Simulation summary

According to HSE06 hybrid DFT, olivine CoPO4 has a calculated electronic band gap of 2.91 eV.
According to r2SCAN meta-GGA, ordered ScMg2.5Zn0.5 in Amm2, no. 38 has a calculated electronic band gap of 0.00 eV.
At the HSE06 hybrid DFT level, NaSmGeO4 in Pnma, no. 62 (remark: 4f levels left out) shows a calculated electronic band gap of 5.38 eV.
At the HSE06 hybrid DFT level, SrGe2S5 in Fd-3m, no. 227 shows a calculated electronic band gap of 3.28 eV.
According to HSE06 hybrid DFT, La4Hf3O12 in P-1, no. 2 has a calculated electronic band gap of 5.27 eV.
According to HSE06 hybrid DFT, BeNiGe2O6 in C2/c has a calculated electronic band gap of 4.82 eV.
At the r²SCAN+rVV10 level, CsNaTl2Br8 in I-4, no. 82 shows a calculated electronic band gap of 1.90 eV.
According to HSE06 hybrid DFT, C19H12ClN3O in P-1, no. 2 has a calculated electronic band gap of 2.78 eV.
According to HSE06 hybrid DFT, Mn(SO4)2·2H2O in P-1 has a calculated electronic band gap of 3.06 eV.
At the HSE06 hybrid DFT level, LiPbPuBr6 in P-31c, no. 163 shows a calculated electronic band gap of 3.29 eV.
At the HSE06 hybrid DFT level, Pd2RhSb in F-43m, no. 216 shows a calculated electronic band gap of 0.00 eV.
At the HSE06 hybrid DFT level, C19H15BrO3 in P-1 shows a calculated electronic band gap of 3.03 eV.